Compound & Symmetry & System & Functional & Remark & Result \\
\hline
4H-SiC & P63mc & Pt on Si's site, in its lowest form at each charge & HSE06 hybrid DFT & the spin is unsure; not checked against measurements & formation energy change ΔE$_{form}$ of the defect in charge state 0 for a -1.5% hydrostatic change in cell volume 149 meV; formation energy change ΔE$_{form}$ of the defect in charge state 0 for a +1.5% hydrostatic change in cell volume -143 meV; formation enthalpy change of the defect in charge state 0 with -2% equibiaxial strain in the (001) plane 283 meV; formation enthalpy change of the defect in charge state 0 with +2% equibiaxial strain in the (001) plane -337 meV; formation enthalpy change of the defect in charge state 0 with uniaxial loading along [100] to -1% strain, preferred orientation 16 meV; formation enthalpy change of the defect in charge state 0 with uniaxial loading along [100] to +1% strain, preferred orientation -106 meV \\
[WO$_3$(OH)]⁻ in aqueous solution & - & tetrahedral coordination, spin singlet & B3LYP-D4/C-PCM with 12 explicit outer waters & - & d$_{avg}$(W=O) 1.770 Å; mean W–O(hydroxido) bond length 1.885 Å; mean H-bond count with outer waters (solute as donor) 1; average number of hydrogen bonds accepted from outer-sphere water molecules 6.5 \\
cod adsorbed on Rh(211) & - & cod: 1,5-cyclooctadiene & detailed balance with unit sticking on RPBE//rev-vdW-DF2 & the same calculation in rev-vdW-DF2 missed its lab check on binding energies & log10 of the rate constant for desorption in s⁻¹ at 200 °C 8.3; log10 of the rate constant for desorption in s⁻¹ at 300 °C 10.1; log10 of the rate constant for desorption in s⁻¹ at 400 °C 11.2 \\
monoclinic HfO$_2$ & - & Se-on-O substitution ($\mathrm{Se_{O}}$), O site in a shell of 3 Hf, mean radius 2.08 Å, charge states +1 and 0 with net moments of 1 μB and 0 μB respectively & r2SCAN meta-GGA & it has rearranged away from the named sites; one charge is never the lowest (negative U); from an extrapolated curve; such barriers missed their lab check, and real ones can be far lower & classical e⁻ capture barrier (CCD curve crossing, q$_{initial}$ = +1) 0.92 eV \\
bixbyite In$_2$O$_3$ & Ia$\bar{3}$ & Mn-on-In substitution ($\mathrm{Mn_{In}}$), charge 0, spin 2, on the In site with 6 O at a mean 2.19 Å, about C2 symmetry, nucleus: In with 6 O at 2.16 to 2.24 Å, 3.75 Å from the atom with the most spin, mean of 2 alike & DD-PBE0 on HSE06 geometries & the isotropic part lacks core polarization & Fermi contact hyperfine parameter a of ¹¹⁵In 10.6 MHz; ¹¹⁵In dipolar hyperfine coupling T (A∥ = A$_{iso}$ + 2T) 0.52 MHz \\
shorted metal-ferroelectric-metal structure of Pca2_1 Hf$_{0.5}$Zr$_{0.5}$O$_2$(001) with Mo(110) as top and bottom electrodes & - & 8 cation planes thick, ordered alloy, bcc Mo strained to fit the film, abrupt single-domain model, polarization counted from cubic fluorite, with 1/6 O removed for each outermost cation at its top interface, polarized away from the top interface, at the interface that the polarization points away from & r2SCAN+rVV10 & not checked against measurements & number of contacts from film Zr to electrode Mo, normalized by interface area 12.6 per nm²; length of the shortest contact between zirconium in the film and molybdenum in the electrode 2.98 Å; average Zr(film)–Mo(electrode) bond length 3.35 Å \\
bare C54-TiSi2(001) & - & reaction Hf(NMe2)4 → C8H23HfN4* + H* (by C-H scission; Hf(NMe2)4 = tetrakis(dimethylamido)hafnium) at a full inhibitor layer of butanethiol (bound by BuSH → C4H9S* + H*; 5.1 per nm²), less one molecule per cell,, 1.57 nm² cell & rev-vdW-DF2//r2SCAN+rVV10 & not checked against measurements; an unconfirmed saddle; the slab has a lower form & transition-state level, with the zero of energy at the separated reactants 1.63 eV; activation energy from the adsorbed state 2.20 eV; E$_{TS}$(inhibited) − E$_{TS}$(uninhibited), each at its best site 3.88 eV \\
reaction Ru(C6H6)(chd)(g) + 1/2 Si2H6(g) → RuSi(s) + 2 C6H6(g) + 5/2 H2(g) & - & chd: 1,3-cyclohexadiene & optB88-vdW//rev-vdW-DF2 & this method missed its lab check, putting depositions too far uphill & ΔE$_{elec}$ of reaction -2.39 eV; Gibbs free energy change at 200 °C for gaseous reactants and products each at 1 bar -4.42 eV; Gibbs free energy change at 300 °C for gaseous reactants and products each at 1 bar -4.78 eV; Gibbs free energy change at 400 °C for gaseous reactants and products each at 1 bar -5.15 eV \\
bond scission of adsorbed CH$_3$CO that gives CH$_3$C* and O* on cobalt (0001) & - & - & RPBE//rev-vdW-DF2 & not checked against measurements & ΔE$_{rxn}$ (species adsorbed separately) -0.63 eV \\
tetragonal (P42/nmc) HfO2 with Ca on 6.25% of the cation sites and compensating vacancies on 3.12% of the O sites & - & clamped to the polar phase's (111) plane at -2% biaxial strain, in its own lowest orientation, one quasi-random Hf30Ca2O62 cell & r2SCAN+rVV10 & the tetragonal cell is distorted, and is tetragonal only on average & CN_eff(Ca) 6.9; average bond length of Ca 2.367 Å; CN_eff(Hf) 6.7; average bond length of Hf 2.124 Å; CN_eff(O) 3.4; average bond length of O 2.132 Å \\
substitutional chlorine impurity (Cl_O) in amorphous Ga$_2$O$_3$ & - & O site originally coordinated by three Ga atoms at 1.86, 1.86 and 1.91 Å & r2SCAN meta-GGA & a learned potential made the glass; not checked against measurements; one site in one model; the ion has left its site, so it's more like an interstitial near a neutral vacancy; includes a lasting rearrangement of the glass & (1+/1-) transition level below the conduction band -0.29 eV \\
the gas-phase ligand exchange Pt(MeCp)(CH3)3 + AlH(CH3)2 → PtH(MeCp)(CH3)2 + Al(CH3)3 & - & - & ωB97M-V//ωB97X-D3(BJ) & not checked against measurements & TS enthalpy at 298 K relative to separated reactants (singlet pathway, step 2 of 2) 10.3 kJ mol⁻¹ \\